DFT-LDA predicts that Cd2Cs3Pb2Rb [Pm, #6] (remark: doubtful: it includes the strain energy of another functional's geometry) has an energy of mixing ΔE_mix (reference states: Cs2CdPb and Rb2CdPb, both in space group Cmcm) of 1.734 meV/atom.